Sb₂Te₃ (C2/m), tellurium-on-antimony antisite defect, site 4i at 0.24 0 0.68 by r2SCAN+rVV10 with HSE06 band edges -> ε(+1/-1) − Ev 0.37 eV, Ec − ε(+1/-1) 0.15 eV